Within PBEsol, Pd$_{Pt}$ (site 3 of 4) in Fe$_{2}$CoPt$_{3}$ in P4/mmm, No. 123 (16.7% Pd doping) is found to have a density of states N(E) averaged over approximately E$_{F}$ ± 0.4 eV of 0.919 states/eV per atom, a DOS spin polarization near E$_{F}$ of -44.68 %, a total spin moment per cell of 17.04 μ_B and a max. atomic spin moment m$_{s}$ of 2.890 μ_B.
Neutral Mg$_{i}$ in BaMg$_{6}$Zn$_{4}$ in P-6m2, No. 187 (33-atom simulation cell) was studied in HISS, where its density of states N(E) averaged over approximately E$_{F}$ ± 0.4 eV equals 0.308 states/eV per atom.
Ti$_{5}$GeSi$_{2}$ in Ama2, No. 40 was studied in MGGAC, where its density of states N(E) averaged over approximately E$_{F}$ ± 0.4 eV equals 0.637 states/eV per atom.
Zr$_{5}$Sb$_{3}$S in P6$_{3}$/mcm, No. 193 was studied in N12, where its density of states N(E) averaged over approximately E$_{F}$ ± 0.4 eV equals 0.539 states/eV per atom.
Within r²SCAN, Ge$_{Fe}$ in γ-Fe (1-in-27 replacement) is found to have a density of states N(E) averaged over approximately E$_{F}$ ± 0.4 eV of 0.818 states/eV per atom, a DOS spin polarization near E$_{F}$ of -68.14 % and a max. atomic spin moment m$_{s}$ of 2.904 μ_B.
Within HSEsol, La$_{3}$In$_{4}$Ge in I4/mcm, No. 140 is found to have a density of states N(E) averaged over approximately E$_{F}$ ± 0.4 eV of 0.495 states/eV per atom.
Within BEEF-vdW, NiGa2O4 in I41/amd is found to have a density of states N(E) averaged over approximately E$_{F}$ ± 0.4 eV of 0.435 states/eV per atom, a DOS spin polarization near E$_{F}$ of -99.99 % and a max. atomic spin moment m$_{s}$ of 1.558 μ_B.
Within PBEsol, neutral Bi$_{Cu}$ (3-fold site) in Cu$_{4}$BiP$_{10}$ in R3m, No. 160 (30-atom simulation cell) is found to have a density of states N(E) averaged over approximately E$_{F}$ ± 0.4 eV of 0.235 states/eV per atom.
La$_{4}$RhGa$_{3}$ in Pmm2, No. 25 was studied in mTASK, where its density of states N(E) averaged over approximately E$_{F}$ ± 0.4 eV equals 0.680 states/eV per atom.
Within HSE06, neutral v$_{Hf}$ in ordered Hf$_{0.5}$Zr$_{0.5}$N in P-6m2, No. 187 (48-atom simulation cell) is found to have a density of states N(E) averaged over approximately E$_{F}$ ± 0.4 eV of 0.207 states/eV per atom.
Within r²SCAN, a neutral Zr vacancy (next to 3 C and 3 N) in HfZrCN in P3m1 (32-atom cell) is found to have a density of states N(E) averaged over approximately E$_{F}$ ± 0.4 eV of 0.285 states/eV per atom.
Within M11-L, B19 TiPd in Pmma, No. 51 is found to have a density of states N(E) averaged over approximately E$_{F}$ ± 0.4 eV of 1.306 states/eV per atom.